First-principles data

According to HSE06-D3(BJ)//r²SCAN+rVV10 with a CCSD(T) cluster correction, the etch step (*O)3SiF + HBr(g) → (*O)2SiBrF + *OH (HBr breaking the Si-O back bond) on OH-terminated SiO2(101) (α-cristobalite, single silanols, 4.9 OH nm⁻²) (1.63 nm² cell) (remark: r2SCAN+rVV10 missed its lab check on barriers) has an E_act (adsorbed reactants → TS) of 1.58 eV, an energy of the transition state with respect to the infinitely separated reactants of 1.24 eV and an activation energy of the reverse reaction of 0.23 eV.
At the HSE06-D3(BJ)//r²SCAN+rVV10 level, the etch step (*N)SiF3 + CHF3(g) → *N(CHF2) + SiF4(g) (CHF3 breaking the last Si-N back bond; once the site has reacted with 2 HF) on (0001) surface of β-Si3N4 covered with 6.0 F/nm² and 6.0 NH/nm² (1.50 nm² cell) (remark: r2SCAN+rVV10 missed its lab check on barriers; a lower path may exist) shows an E(TS) − E(adsorbed state) of 3.60 eV, an ETS − E_separated reactants of 3.32 eV, a backward barrier from the adsorbed product state of 3.86 eV and an overall activation barrier including product desorption (maximum energy increase from any state to a subsequent one) of 3.60 eV.
At the r²SCAN+rVV10 level, the reaction NH3(g) → NH2* + H* (dissociative adsorption) at two neighbouring top atoms (bare Si and bare Si) on 4H-SiC(0001), otherwise H-terminated (0.98 nm² cell) (remark: this method missed its lab check on barriers; a spin crossing wasn't calculated) shows a barrier height referenced to the adsorbed state of 0.08 eV and a reverse reaction barrier of 2.01 eV.
At the r²SCAN+rVV10 level, the etch step HCl(g) → Cl (on 1 Sn) + H (on 1 O) (HCl splitting its H-Cl bond, starting over Sn and O) on bare rutile SnO2(110) (1.29 nm² cell) (remark: not checked against measurements; no saddle was found; sensitive to the slab's thickness) shows an activation energy Ea referenced to the path's starting point of 0.00 eV.